We ran r2SCAN+rVV10 on FeZn$_{15}$Sn$_{16}$Sb$_{16}$As$_{16}$ [P1, triclinic] and found that its bulk modulus is 57 GPa.

We ran r2SCAN on CaYIr$_4$ [F$\bar{4}$3m, cubic] and found that its bulk modulus is 199 GPa.

When Cs$_{24}$Cr$_7$O$_{24}$(AsO$_4$) [P1, triclinic] is calculated with r2SCAN, the bulk modulus is 30 GPa.

When Fe$_6$Ge$_2$B [P$\bar{6}$2m, hexagonal] is calculated with r2SCAN, the bulk modulus is 180 GPa.

When MgAl2S4 [R-3m] is calculated with r2SCAN, the bulk modulus is 31 GPa.

When Mg3Te2Se [Cc] is calculated with r2SCAN, the bulk modulus is 41 GPa.

When V$_7$Cr [I4/mmm, tetragonal] is calculated with PBEsol, the bulk modulus is 206 GPa.

When AgCdInPo$_3$ [Cm, monoclinic] is calculated with r2SCAN+rVV10, the bulk modulus is 38 GPa.

We ran r2SCAN on Lu$_{17}$PdAl$_6$O$_{36}$ [P1, triclinic] and found that its bulk modulus is 174 GPa.

When BaCdAsF [P4/nmm, tetragonal] is calculated with r2SCAN+rVV10, the bulk modulus is 53 GPa.

We ran r2SCAN on FeGe53 [F-43m] and found that its bulk modulus is 70 GPa.

When Ca$_3$Ir$_4$Ge$_4$ [I$\bar{4}$3m, cubic] is calculated with r2SCAN, the bulk modulus is 133 GPa.